compound & system & theory & remark & result \\
\hline
clean Ru(0001) & reaction Zr(NMe2)4 → Zr(NMe2)3* + NMe2* (Zr(NMe2)4 = tetrakis(dimethylamido)zirconium), slab cell with a surface area of 1.01 nm² & optB88-vdW//r²SCAN+rVV10 & not checked against measurements & reaction energy (from the separated reactants to the adsorbed products) -3.34 eV \\
the reaction MoCp(CO)2* → Mo(CO)2* + (Cp)* on Mo(321) & - & rev-vdW-DF2 & this method puts whole depositions too far uphill & reaction energy (each species adsorbed separately) -0.50 eV \\
methylated amorphous SiO2 (a model of SiOCH), with 2.8 Si-CH3 and 1.4 OH per nm² & reaction O-H* + Hf(NMe2)4 → O-Hf(NMe2)3* + HNMe2 (Hf(NMe2)4 = tetrakis(dimethylamido)hafnium) at a full inhibitor layer of bis(dimethylamino)dimethylsilane (bound by SiMe2(NMe2)2 + H* → SiC4H12N* + C2H7N; 0.7 per nm²), 1.45 nm² cell & optB88-vdW//r²SCAN+rVV10 & not checked against measurements; one patch of a glass that a learned potential made; the slab may have a lower form & reaction energy (from the separated reactants to the adsorbed products) -1.86 eV; reaction energy (from the separated reactants to the separated products) -1.02 eV \\
mono-H-terminated Si(111), one H per top-layer Si & etch step (*Si)SiHF2 → *SiH + SiF2(g) (SiF2 leaving), A = 1.15 nm² per surface cell & RPBE//r²SCAN+rVV10 & r2SCAN+rVV10 missed its lab check on desorption & reaction energy (to the separated products) 1.17 eV; desorption energy of the gaseous product -0.10 eV \\